First-principles data

* C replacing one Si atom near the interface of the SiO2/Si(001) stack after H addition, 3.8 Å into the Si from interface 1: r²SCAN (remark: one site in one model; not checked against measurements) H binding energy at fixed charge state q = 0 (free-atom reference, positive = bound) 2.06 eV, binding energy relative to an isolated H atom with the Fermi level at the Si valence band maximum (positive = bound) 2.06 eV, E_b vs. free H atom (E_F at Si midgap, positive if bound) 2.06 eV, H binding energy with respect to the isolated atom, Fermi energy at the conduction-band edge of Si (positive if binding is favourable) 2.06 eV
* defect complex of an oxygen vacancy and an added hydrogen atom near the a-Al2O3/a-InGa3Zn2O8 heterointerface, 1.2 Å into the amorphous Al2O3 from interface 1: HISS (remark: one site in one model; a nearby site is lower; a lower state of another sort isn't counted; includes a wider rearrangement of the stack; a lower structure may be missing; the passivant doesn't stay bonded at the defect; its depth differs with its charge; not checked against measurements) binding energy with respect to atomic H (positive = exothermic binding) at E_F = E_V of amorphous InGa3Zn2O8 6.12 eV, E_b(H) at E_F = midgap of a-InGa3Zn2O8 (vs. free H atom, E_b > 0 means bound) 4.22 eV
* an O vacancy with added H near the interface of amorphous SiO2 on amorphous InGaZnO4 (model 2), 0.5 Å into the amorphous SiO2 from interface 2: r²SCAN (remark: one site in one model; includes a wider rearrangement of the stack; not checked against measurements) H binding energy with E_F at the conduction band edge of a-InGaZnO4 (free-atom reference, positive = bound) 3.30 eV
* complex of added hydrogen and a trivalent carbon center (back-bonded to three Si) near the interface in SiO2-covered polar-face 4H-SiC, 0.9 Å into the 4H-SiC from interface 2, the C face, (000-1), of 4H-SiC against SiO2: HISS (remark: one site in one model; a lower structure may be missing; the same calculation in HSE06 missed its lab check) H binding energy at fixed charge state q = 0 (free-atom reference, positive = bound) 4.45 eV, H binding energy E_B w.r.t. the free atom in the p-type limit (E_F at the VBM of 4H-SiC, positive means bound) 4.45 eV, hydrogen binding energy referenced to the isolated atom (Fermi energy at the center of the 4H-SiC bandgap, positive if favorable) 4.45 eV, energy released on binding a free H atom with the Fermi level at the bottom of the 4H-SiC conduction band 3.08 eV